Within r2SCAN, AuAlS2 [P2/c] (+0.75% axial strain in the [001] direction) is found to have an average volume per atom of 18.9 Å³/atom.
Within MACE-MPA-0+D3(BJ) (machine-learned potential), YGaSe3 [R3m] is found to have an average volume per atom of 26.3 Å³/atom.